DFT results

[r2SCAN] Cu3HfTe4 (P21/m), element: Te: mean Te 3d5/2 core-level shift due to screening = 0.49 eV
[r2SCAN] AsCuTe (Pnma, no. 62): mean Te 3d5/2 core-level shift due to screening = 0.52 eV